Calculated properties

harmonic transition-state theory on r²SCAN+rVV10//rev-vdW-DF2 run on transfer of the cyclic ligand from Ni(cyclo[C(CHCH3)CHCHCHCH])* to the Si-terminated NiSi2(111) surface, leaving a bare Ni adatom (remark: the same calculation in rev-vdW-DF2 missed its lab check on barriers) finished: log10 of the reverse rate constant in s⁻¹ at 300 °C, per site at unit coverages = 12.3
RPBE//rev-vdW-DF2 run on reaction Ni(CH2CHCH2)(Cp)* → Ni(cyclo[CCHCHCHCH])(CH2CHCH2)* + H* on Al/Ni-terminated NiAl(110) precovered with 2.1 CH2CHCH2 per nm², simulation cell of 0.94 nm² in the surface plane (remark: the reactant is unbound in this method, so this means little) finished: forward activation barrier from the adsorbed reactant = 1.47 eV
r²SCAN+rVV10 run on gadolinium-doped Hf0.5Zr0.5O2 in the polar Pca2_1 phase, Gd on 6.25% of cation sites with compensating V_O on 1.56% of O sites, (111) film, in-plane biaxial strain +2%, a single quasi-random Hf15Zr15Gd2O63 configuration finished: mean Bader charge on Gd atoms = 2.20 e, mean Bader charge on Hf atoms = 2.73 e, mean Bader charge on Zr atoms = 2.69 e, mean Bader charge on O atoms = -1.36 e
transition-state theory on ωB97M-V//r²SCAN+rVV10 run on Si0.5Ge0.5(100) 2×1 with a single F bonded to each dimer atom, etch step (*Ge)2(*SiF)GeF + HF(g) → (*Ge)(*SiF)GeF2 + *GeH (HF breaking the Ge-Ge back bond), lateral cell area of 1.22 nm² (remark: r2SCAN+rVV10 missed its lab check on barriers; one random arrangement of the alloy) finished: log10 r (r in s⁻¹ per free site) from the gas phase at 1 Torr, 25 °C = -18.6, log10 r (r in s⁻¹ per free site) from the gas phase at 1 Torr, 250 °C = -9.4, log10 r (r in s⁻¹ per free site) from the gas phase at 1 Torr, 600 °C = -4.4, base-10 logarithm of the forward rate constant in s⁻¹ at 25 °C, with the adsorbed state as the initial state = -17.5, base-10 logarithm of the forward rate constant in s⁻¹ at 250 °C, with the adsorbed state as the initial state = -4.6, base-10 logarithm of the forward rate constant in s⁻¹ at 600 °C, with the adsorbed state as the initial state = 2.3
HSE run on alpha-quartz SiO2 [P3221], C on Si's site next to F on O's site, in its lowest form at each charge (remark: not checked against measurements) finished: P_min (q = +1, EF at VBM), lowest principal value of the elastic dipole tensor Pij (P > 0 for expansion) = -7.9 eV, middle of the three eigenvalues of the elastic dipole P, charge state q = +1, Fermi level pinned at the VBM, P > 0 for expansion = -6.4 eV, highest principal component of the elastic dipole tensor, P_max (charge state +1, Fermi level at the valence band maximum, positive for expansion of the host) = 1.8 eV
HSE run on ZnGaInO4 [P2/m], pair made of an oxygen monovacancy and a silicon dopant on a gallium site, ordered-cation model, O site with local environment Ga×1, In×3, mean 2.15 Å, N↑ − N↓ equivalent to 0 μB at q = +3 and 1 μB at q = +2 (remark: one charge is never the lowest (negative U); the pair isn't bound at some charges; from an extrapolated curve; such values missed their lab check) finished: relaxation energy in charge state +2, from the equilibrium geometry of charge state +3 = 0.64 eV, S (q = +2, from the q = +3 geometry) = 25
rev-vdW-DF2 run on OH adlayer on Si-terminated MnP-type RhSi(011) (b < a < c), simulation cell of 1.58 nm² in the surface plane (remark: the surface itself rearranges; lies above a mixture of thinner and denser layers in rev-vdW-DF2) finished: Φ at 12.6 adsorbates per nm² = 5.13 eV, mean Bader partial charge summed over each adsorbate, at 12.6 adsorbates per square nanometer = -0.73 e
r²SCAN run on non-crystalline Ga-Zn oxide of metal composition Ga:Zn = 5:1, Ga atom (bonded to 4 O; to 5 O without the defect; 2.41 Å from the defect) at an O vacancy holding one H (charge +1; as H on metal; the missing O was bonded to 2 Ga and 2 Zn; nearest metals Ga at 1.9 Å, Zn at 2.0 Å, Zn at 2.3 Å, Ga at 2.4 Å and Ga at 3.2 Å) (remark: not checked against measurements; a learned potential made the glass; without the cell's charged background, about 0.2 eV higher per unit of positive charge; with the core hole its sign may differ) finished: initial-state Ga 1s core-level binding energy shift relative to the Ga average in the defect-free film = 0.49 eV, Ga 1s BE shift (initial state only, same atom, defective minus pristine) = 0.51 eV
r²SCAN+rVV10 run on perovskite-phase CaTiO3 with 2 gallium substituted for titanium and 1 oxygen vacancy for every 8 formula units, lowest-energy configuration found, zero stress, space group Pm (remark: not checked against measurements) finished: maximum O displacement from the ideal position = 0.55 Å
HISS run on HfO2 [Pca21], interstitial H, net spin 1 μB at charge 0 and 0 μB at charge -1, in a metastable form at charge 0 (remark: one charge is never the lowest (negative U); such values missed their lab check) finished: relaxation energy in charge state 0, from the equilibrium geometry of charge state -1 = 2.03 eV, S (q = 0, from the q = -1 geometry) = 68, accepting-mode phonon energy ħΩ for charge state 0, along the 0/-1 configuration coordinate = 27 meV, relaxation energy in charge state -1, from the equilibrium geometry of charge state 0 = 2.59 eV, S (q = -1, from the q = 0 geometry) = 76, accepting-mode phonon energy ħΩ for charge state -1, along the 0/-1 configuration coordinate = 32 meV
r²SCAN run on amorphous In-Ga-Zn oxide (In:Ga:Zn = 2:1:2), O atom (bonded to 2 In, 1 Ga and 1 Zn; 2.53 Å from the defect) at an O vacancy holding one H (charge +1; as H on metal; the missing O was bonded to 1 In and 2 Ga; nearest metals Ga at 2.1 Å, Ga at 2.4 Å, In at 2.7 Å, Zn at 3.2 Å and Zn at 3.2 Å) (remark: such values missed their lab check; a learned potential made the glass) finished: oxygen-17 quadrupolar coupling C_Q = -3.06 MHz, asymmetry parameter η of the electric field gradient tensor = 0.35
transition-state theory with Eckart tunneling on PW6B95-D3(BJ)//ωB97X-D3(BJ) run on gas-phase protolysis Rh(acac)(cod) + HCl → Rh(cod)Cl + Hacac, Hacac: acetylacetone (enol), acac: acetylacetonate, cod: 1,5-cyclooctadiene (remark: the same calculation in ωB97M-V missed its lab check on rates) finished: log10 rate constant (cm3 molecule-1 s-1, 100 °C, high-P limit) = -17.1, log10 rate constant (cm3 molecule-1 s-1, 200 °C, high-P limit) = -16.3, log10 rate constant (cm3 molecule-1 s-1, 300 °C, high-P limit) = -15.7, log10 rate constant (cm3 molecule-1 s-1, 400 °C, high-P limit) = -15.3
r²SCAN+rVV10 run on Zn-doped m-Hf0.5Zr0.5O2 (P21/c), 3.12 cat% Zn, with 1.56% compensating O vacancies, 0 GPa, Zr16Hf15ZnO63 quasirandom supercell, single configuration finished: mean static relative permittivity at constant strain = 18.4, minimum principal static dielectric constant (clamped, constant strain) = 15.3, intermediate principal static dielectric constant at constant strain = 19.2, highest principal static k value at fixed strain = 20.5
r²SCAN run on Al [Fm-3m], interstitial-substitutional N-S pair, with S replacing Al and displaced from the ideal lattice site,, periodic simulation cell of 108 sites (remark: not checked against measurements; may include binding to the vacancy beside S) finished: binding energy of the lowest-energy configuration found (positive = attractive) = 0.475 eV
HSE run on interstitial H near the interface of amorphous Al2O3 on amorphous SiO2, 1.5 Å into the amorphous SiO2 from interface 2, bonded to 1 O at charge +1, bonded to 1 Al at charge -1, Fermi level at the VBM of amorphous Al2O3, against H2 molecules (remark: one site in one model; not checked against measurements) finished: E_form(q = +1) = -3.34 eV, E_form(q = 0) = 2.38 eV
PBEsol on r²SCAN+rVV10 geometries run on freestanding (111)-oriented nonpolar Pbcn Hf0.5Zr0.5O2 thin film with a thickness of 4 cation layers, Miller indices referred to a 4.9 × 5.7 × 5.2 Å cell, alternating Hf and Zr planes, clean surface (remark: not checked against measurements) finished: energy of the parent bulk crystal relative to the bulk monoclinic (P21/c) phase = 146.2 meV per cation
HSE06 on r²SCAN geometries run on Si [Fd-3m], Rh substituting for Si at the 30° Shockley partial, Burgers vector 1/6⟨112⟩, line along ⟨110⟩, glide plane (111), core structure: glide set, with its core atoms paired along the line, one defect per 15.4 Å of line (remark: not checked against measurements) finished: lowest-formation-energy charge state in the dislocation core, EF at midgap = -1 e, thermodynamically stable defect charge state in bulk, midgap Fermi level = 1 e, ε(0/-1) − E_VBM,bulk at the core = 0.41 eV, bulk defect level (+1/0) above Ev = 0.59 eV, bulk defect level (0/-1) above Ev = 0.88 eV
r²SCAN run on N_O defect in a-In-Ga-O (In/Ga = 1/2), at an O site originally bonded to Ga at 1.85 Å, In at 2.12 Å, In at 2.19 Å, Ga at 2.21 Å, Fermi level at the conduction band minimum, against ½N2 and ½O2 (remark: a learned potential made the glass; not checked against measurements, and a related check on crystals missed; one site in one model) finished: E_form, charge state +1 = 5.51 eV, E_form, charge state -1 = 3.10 eV
HSE06 (relaxed in HSE06) run on H_i in a-In-Zn-O (In:Zn = 2:1) (remark: a learned potential made the glass; not checked against measurements; in r2SCAN it would probably ionise first at some sites; a larger cell would probably lower r2SCAN's barrier at some sites) finished: σ of the lowest single-hop Em over sites (H transfer from metal to metal, charge -1) = 0.43 eV
HSE06 on r²SCAN geometries run on amorphous multicomponent oxide with In, Ga and Zn cations in a mole ratio of 2:2:1, O atom (bonded to 3 In and 1 Zn; 3.80 Å from the defect) at interstitial H (charge -1; as H on metal; nearest metals Zn at 1.9 Å, In at 1.9 Å, In at 2.1 Å, In at 3.2 Å and In at 3.3 Å) (remark: such values missed their lab check; a learned potential made the glass; usually not the lowest form at this charge) finished: oxygen-17 quadrupolar coupling C_Q = 1.21 MHz
r²SCAN-D4/SMD//B3LYP-D4 run on H3PO4 + Si(OH)3(OAl(OH)2(H2O)) → Si(OH)3(OP(O)(OH)2) + Al(OH)3(H2O) (aqueous phase), pure water as a continuum only, non-dissociated solutes at 1 mol/L (remark: checked against only a few measurements) finished: free-energy change ΔG from reactants to products at 25 °C = 26.0 kJ/mol
RPBE + harmonic transition-state theory on rescaled rev-vdW-DF2 geometries and vibrations run on inward migration of atomic carbon at the (110) surface of niobium, 1.6 C nm⁻², initial state: lowest-energy site ≤ 2.15 Å deep, final state: lowest-energy site 2.15–4.3 Å deep finished: log₁₀ k (T = 200 °C, k in s⁻¹) = -4.6, log₁₀ k (T = 300 °C, k in s⁻¹) = -1.5, log₁₀ k (T = 400 °C, k in s⁻¹) = 0.7
RPBE on rescaled r²SCAN geometries run on Cu [Fm-3m], pair of hydrogen and nitrogen interstitials, periodic simulation cell of 108 sites (remark: not checked against measurements) finished: binding energy of the lowest-energy configuration found (positive = attractive) = 0.006 eV
transition-state theory on ωB97M(2)//PBE0-D3(BJ) run on the gas-phase reaction AlMe2(OiPr) + NH3 → AlMe(NH2)(OiPr) + CH4 (remark: not checked against measurements; the barrier from the reactants' complex may be much higher) finished: log10(k_obs/s⁻¹) under pseudo-first-order conditions, 100 Pa co-reactant, 200 °C = -1.8, log10(k_obs/s⁻¹) under pseudo-first-order conditions, 100 Pa co-reactant, 300 °C = -1.1, log10(k_obs/s⁻¹) under pseudo-first-order conditions, 100 Pa co-reactant, 400 °C = -0.5